Simulation summary

[RPBE//r2SCAN+rVV10] partially I-substituted Si(100)-(2×1):H (one H per dimer atom, 6.8 H nm⁻² exchanged for I), reaction H(surface) + HI(g) → I(surface) + H2(g), surface area of 1.18 nm² per cell (remark: r2SCAN+rVV10 missed its lab check on metals): average reaction energy from zero to this coverage = -0.38 eV, avg. reaction energy, initial coverage 5.1 nm⁻², final coverage as stated = 0.11 eV
[r2SCAN+rVV10] Cu(111) slab, initially bare, with O surface coverage of 9.1 atoms per square nanometre, reaction H2O(g) → O(surface) + H2(g), surface area of 0.66 nm² per cell (remark: this method missed its lab check; a rebuilt layer, which a real surface needn't reach): average reaction energy from zero to this coverage = 0.78 eV
[RPBE//r2SCAN+rVV10] (10-10)-oriented β-phase Si3N4 with 3 F in place of each of 1.5 N atoms per nm² of its originally bare surface, reaction N(surface) + 3/2 F2(g) → 3 F(surface) + 1/2 N2(g), surface area of 1.32 nm² per cell (remark: not checked against measurements; a rebuilt layer, which a real surface needn't reach): average reaction energy from zero to this coverage = -14.21 eV
[rev-vdW-DF2//r2SCAN+rVV10] Al(110) slab, initially bare, with Br surface coverage of 2.2 atoms per square nanometre, reaction Br(g) → Br(surface), surface area of 0.90 nm² per cell (remark: r2SCAN+rVV10 missed its lab check): average reaction energy from zero to this coverage = -3.25 eV